Mn7CdO12 (space group No. 204), neutral cadmium on the manganese site (6-fold site), 40-atom cell
functional: r²SCAN
average nearest-neighbor outward relaxation at the defect site: 0.208 angstrom
maximum displacement of a host atom from its unrelaxed position: 0.463 angstrom

CaAg2Cu9 (space group No. 12), neutral silver on the copper site (site 1 of 3), 36-atom cell
functional: r²SCAN
average nearest-neighbor outward relaxation at the defect site: 0.083 angstrom
maximum displacement of a host atom from its unrelaxed position: 0.089 angstrom

molybdenum mononitride (MoN) (space group No. 194), neutral missing molybdenum atom (site 2 of 2), 32-atom cell
functional: r²SCAN
average nearest-neighbor outward relaxation at the defect site: 0.005 angstrom
maximum displacement of a host atom from its unrelaxed position: 0.095 angstrom

Mg14MnBi (space group No. 187), neutral missing magnesium atom (next to 12 Mg), 32-atom cell
functional: r²SCAN
average nearest-neighbor outward relaxation at the defect site: -0.025 angstrom
maximum displacement of a host atom from its unrelaxed position: 0.074 angstrom

YFeSi (space group P4/nmm), neutral Y vacancy, 24-atom cell
functional: r²SCAN
average nearest-neighbor outward relaxation at the defect site: -0.008 angstrom
maximum displacement of a host atom from its unrelaxed position: 0.089 angstrom

Hf4Ir3Zn (space group I4/mmm), neutral Ir-on-Zn antisite, 32-atom cell
functional: r²SCAN
average nearest-neighbor outward relaxation at the defect site: 0.010 angstrom
maximum displacement of a host atom from its unrelaxed position: 0.178 angstrom

BaSnNb2O8 (space group No. 2), neutral missing niobium atom, 36-atom cell
functional: HSE
average nearest-neighbor outward relaxation at the defect site: -0.500 angstrom
maximum displacement of a host atom from its unrelaxed position: 2.028 angstrom

Sc2Pd2Ge3 (space group No. 11), neutral missing scandium atom (12-fold site), 28-atom cell
functional: r²SCAN
average nearest-neighbor outward relaxation at the defect site: -0.034 angstrom
maximum displacement of a host atom from its unrelaxed position: 0.122 angstrom